{"compound": "Y3AsS2", "space_group": "P-3m1", "method": "GGA-PBEsol", "resistivity times mean free path, ρλ (in the basal plane) [10⁻¹⁶ Ω m²]": 14.72, "resistivity times mean free path, ρλ (along c) [10⁻¹⁶ Ω m²]": 18.89, "Poisson's ratio (Hill average)": 0.256, "longitudinal speed of sound in a polycrystal [km/s]": 5.684, "transverse speed of sound in a polycrystal [km/s]": 3.257, "elastic Debye temperature [K]": 387.5}
{"compound": "Pd2Si", "space_group": "Immm", "method": "optB88-vdW", "resistivity times mean free path, ρλ (in the basal plane) [10⁻¹⁶ Ω m²]": 7.867, "resistivity times mean free path, ρλ (along c) [10⁻¹⁶ Ω m²]": 13.19}
{"compound": "TaNb2Au3", "space_group": "P4/mmm", "method": "GGA-PBEsol", "resistivity times mean free path, ρλ (in the basal plane) [10⁻¹⁶ Ω m²]": 5.471, "resistivity times mean free path, ρλ (along c) [10⁻¹⁶ Ω m²]": 16.68, "Poisson's ratio (Hill average)": 0.336, "longitudinal speed of sound in a polycrystal [km/s]": 4.440, "transverse speed of sound in a polycrystal [km/s]": 2.205, "elastic Debye temperature [K]": 286.8}
{"compound": "MoSi2-type Zr2Pd", "method": "r²SCAN", "resistivity times mean free path, ρλ (in the basal plane) [10⁻¹⁶ Ω m²]": 12.37, "resistivity times mean free path, ρλ (along c) [10⁻¹⁶ Ω m²]": 13.99}
{"compound": "Ba2Au", "space_group": "R-3m", "system": "cell parameters taken from Ba2Pt", "method": "r²SCAN", "resistivity times mean free path, ρλ (in the basal plane) [10⁻¹⁶ Ω m²]": 25.66, "resistivity times mean free path, ρλ (along c) [10⁻¹⁶ Ω m²]": 17.11}
{"compound": "LiGa2Ge", "space_group": "P4/mmm", "method": "GGA-PBEsol", "resistivity times mean free path, ρλ (in the basal plane) [10⁻¹⁶ Ω m²]": 8.260, "resistivity times mean free path, ρλ (along c) [10⁻¹⁶ Ω m²]": 6.293, "Poisson's ratio (Hill average)": 0.357, "longitudinal speed of sound in a polycrystal [km/s]": 3.837, "transverse speed of sound in a polycrystal [km/s]": 1.808, "elastic Debye temperature [K]": 238.5}
{"compound": "BaPtCu", "space_group": "P-6m2", "method": "r²SCAN", "resistivity times mean free path, ρλ (in the basal plane) [10⁻¹⁶ Ω m²]": 15.08, "resistivity times mean free path, ρλ (along c) [10⁻¹⁶ Ω m²]": 55.72}
{"compound": "Ca4PdZn", "space_group": "P4/mmm", "method": "GGA-PBEsol", "resistivity times mean free path, ρλ (in the basal plane) [10⁻¹⁶ Ω m²]": 21.78, "resistivity times mean free path, ρλ (along c) [10⁻¹⁶ Ω m²]": 17.20, "Poisson's ratio (Hill average)": 0.252, "longitudinal speed of sound in a polycrystal [km/s]": 4.049, "transverse speed of sound in a polycrystal [km/s]": 2.331, "elastic Debye temperature [K]": 253.9}
{"compound": "WRu2In", "space_group": "P4/mmm", "method": "LDA", "resistivity times mean free path, ρλ (in the basal plane) [10⁻¹⁶ Ω m²]": 7.957, "resistivity times mean free path, ρλ (along c) [10⁻¹⁶ Ω m²]": 7.436}
{"compound": "Zr4NiGe", "space_group": "I422", "method": "GGA-PBEsol", "resistivity times mean free path, ρλ (in the basal plane) [10⁻¹⁶ Ω m²]": 16.44, "resistivity times mean free path, ρλ (along c) [10⁻¹⁶ Ω m²]": 12.95, "Poisson's ratio (Hill average)": 0.387, "longitudinal speed of sound in a polycrystal [km/s]": 4.734, "transverse speed of sound in a polycrystal [km/s]": 2.035, "elastic Debye temperature [K]": 258.3}
{"compound": "LaCuSb", "space_group": "P-6m2", "system": "cell parameters taken from LaPtSb", "method": "GGA-PBEsol", "resistivity times mean free path, ρλ (in the basal plane) [10⁻¹⁶ Ω m²]": 18.30, "resistivity times mean free path, ρλ (along c) [10⁻¹⁶ Ω m²]": 13.72}
{"compound": "InZn", "space_group": "I4_1/amd", "method": "r²SCAN", "resistivity times mean free path, ρλ (in the basal plane) [10⁻¹⁶ Ω m²]": 7.075, "resistivity times mean free path, ρλ (along c) [10⁻¹⁶ Ω m²]": 5.622}
{"compound": "Si2CGe", "space_group": "P-4m2", "system": "P = 5 GPa", "method": "GGA-PBEsol", "resistivity times mean free path, ρλ (in the basal plane) [10⁻¹⁶ Ω m²]": 16.21, "resistivity times mean free path, ρλ (along c) [10⁻¹⁶ Ω m²]": 44.23}
{"compound": "AgCu5", "space_group": "P-62m", "method": "GGA-PBEsol", "resistivity times mean free path, ρλ (in the basal plane) [10⁻¹⁶ Ω m²]": 7.081, "resistivity times mean free path, ρλ (along c) [10⁻¹⁶ Ω m²]": 7.778, "Poisson's ratio (Hill average)": 0.352, "longitudinal speed of sound in a polycrystal [km/s]": 4.821, "transverse speed of sound in a polycrystal [km/s]": 2.304, "elastic Debye temperature [K]": 334.3}
{"compound": "TaAu2", "space_group": "I4/mmm", "system": "cell parameters taken from HfAu2", "method": "r²SCAN", "resistivity times mean free path, ρλ (in the basal plane) [10⁻¹⁶ Ω m²]": 11.04, "resistivity times mean free path, ρλ (along c) [10⁻¹⁶ Ω m²]": 11.82}
{"compound": "CoCu2In", "space_group": "P4/mmm", "method": "GGA-PBEsol", "resistivity times mean free path, ρλ (in the basal plane) [10⁻¹⁶ Ω m²]": 13.09, "resistivity times mean free path, ρλ (along c) [10⁻¹⁶ Ω m²]": 26.18, "Poisson's ratio (Hill average)": 0.312, "longitudinal speed of sound in a polycrystal [km/s]": 5.081, "transverse speed of sound in a polycrystal [km/s]": 2.656, "elastic Debye temperature [K]": 376.1}